Calculations on MgZnO2:Sn (space group Pmc2₁) with Sn substituting 6.25% of Zn, [Sn_Zn] = 1.3×10²¹ cm⁻³ (ordered alloy, periodic array of neutral dopants, at the undoped r2SCAN lattice, site symmetry m) with DFT (r2SCAN) (remark: not checked against measurements) yield an average first-shell distance around tin of 2.268 Å, a shortest distance from Sn to an atom in its first coordination shell of 2.117 Å, a max. Sn NN distance of 2.694 Å, a shift of Sn away from its nominal lattice site of 0.12 Å and an average nearest-neighbor distance of the replaced atom in the undoped crystal of 1.982 Å.
Calculations on InP:Sn (F-43m, N_Sn = 3.1×10²⁰ cm⁻³, 1.56% of P sites) (periodic array of neutral dopants, at the undoped r2SCAN+rVV10 lattice, site symmetry -43m) with DFT (r2SCAN) (remark: not checked against measurements) yield an average first-shell distance around tin of 2.713 Å, a shift of Sn away from its nominal lattice site of 0.00 Å, a magnetic moment per impurity atom of 0.61 Bohr magnetons and an average nearest-neighbor distance of the replaced atom in the undoped crystal of 2.549 Å.